DFT results

crystal	space group	functional	theoretical band gap [eV]	measured
chalcopyrite AgGaSe2	-	r2SCAN+D3(BJ)	0.86	band gap = 1.83 eV (direct)
tetragonal Mn3Co4Ge	I4/mmm, no. 139	HISS	0.00	-